Simulation summary

At the PBE+D3(BJ) level, trigonal HfSeTe (space group P3m1) shows an E_f of -1.07 eV/atom. According to DFT-PBEsol, Be3ZnSe4 (space group P3m1) has an E_f of -0.73 eV/atom. At the DFT-PBEsol level, tetragonal Ba2FeNbO6 (space group P4/mmm) shows an E_f of -2.60 eV/atom. At the DFT (r2SCAN) level, HfZrO4 (space group Pmmn) shows an E_f of -3.83 eV/atom. At the PET-OMAD-S (machine-learned potential) level, orthorhombic WVB2 (space group Pmm2) (remark: doubtful: it relaxed to a cell whose proportions differ from the given one's by over 8%) shows an E_f of -0.18 eV/atom. According to r2SCAN+SOC, cubic Ta2MoCd (space group Fm-3m) has an E_f of 0.24 eV/atom. At the MS2 level, tetragonal TiSiO4 (space group I-4) (remark: doubtful: it includes the strain energy of another functional's geometry) shows an E_f of -2.84 eV/atom. According to LAK, vacancy-ordered double perovskite K2TiCl6 (remark: doubtful: it includes the strain energy of another functional's geometry) has an E_f of -2.14 eV/atom. In the lab, it shows a formation enthalpy of -1747 kJ/mol. According to MACE-MPA-0+D3(BJ) (machine-learned potential), Cd2SeTe (space group Pmc21) has an E_f of -0.46 eV/atom. At the DFT-PBEsol level, monoclinic NbZr2Te6 (space group C2/m) shows an E_f of -0.73 eV/atom. At the MACE-MPA-0 (machine-learned potential) level, monoclinic TiVWGe6 (space group P2) shows an E_f of -0.19 eV/atom. According to DFT-PBE, hexagonal KTiPBr2 (space group P-6m2) has an E_f of -1.10 eV/atom. According to DFT (r2SCAN), monoclinic Mg2GeSiO6 (space group Cc) has an E_f of -2.73 eV/atom. At the WC level, monoclinic In2GeSiO7 (space group Cm) (remark: doubtful: it includes the strain energy of another functional's geometry) shows an E_f of -1.91 eV/atom. According to PET-OMat-S (machine-learned potential), orthorhombic TaWRe2P4 (space group Amm2) has an E_f of -0.41 eV/atom. According to DFT-PBE, NaLiAg2Te2 (space group P-3m1) has an E_f of -0.53 eV/atom. According to PET-OMAD-S+D3(BJ) (machine-learned potential), YIn4N5 (space group I4/m) has an E_f of -0.38 eV/atom. At the DFT (r2SCAN) level, rhombohedral Mn2HfSnO6 (space group R3) (remark: doubtful: it includes the strain energy of another functional's geometry) shows an E_f of -2.51 eV/atom. At the r2SCAN+rVV10 level, rhombohedral FeCoNi2 (space group R3m) (remark: doubtful: it includes the strain energy of another functional's geometry) shows an E_f of 0.00 eV/atom. According to PBE+U, orthorhombic Fe2CoMo3O12 (space group Cmm2) has an E_f of -1.85 eV/atom. According to LAK, tetragonal ordered Sn0.5Ge0.25Si0.25 (space group P-4m2) has an E_f of 0.11 eV/atom. According to PBE+D3(BJ), monoclinic ordered Sb2S1.5Se1.5 (space group Pm) has an E_f of -0.32 eV/atom. According to DFT-PBE, HfZrTi2Se8 (space group Cmm2) has an E_f of -1.07 eV/atom. According to PET-MAD-S 1.6 (machine-learned potential), trigonal Mg3Se2Te (space group P3m1) has an E_f of -1.32 eV/atom.